* Cs2PbGeI2Br4 in I4/mmm: PBE+D3(BJ) (remark: doubtful: it includes the strain energy of another functional's geometry) mixing energy relative to Cs2PbGeI6 and Cs2PbGeBr6 in the Fm-3m structure 6.332 meV/atom